DFT results

Q: What does r²SCAN molecular dynamics give for the recoil ejection of HfF from the surface of initially bare amorphous HfO2, then modified (O replaced by 2 F: 7.5 per nm²) (kick along the outward normal to the group HfF as a whole, which has 6 Hf-F bonds to the surface and whose Hf lies 1.82 Å below the highest atom, 1.19 nm² cell at 0 K) (remark: not checked against measurements; a learned potential made the glass)?
A: The outward kinetic energy left to the HfF4 once it has escaped (estimated after a recoil of 11.56 eV) is 2.88 eV, the outward kinetic energy left to the HfF4 once it has escaped (estimated after a recoil of 19.27 eV) is 9.20 eV and the outward kinetic energy left to the HfF4 once it has escaped (estimated after a recoil of 32.11 eV) is 18.78 eV.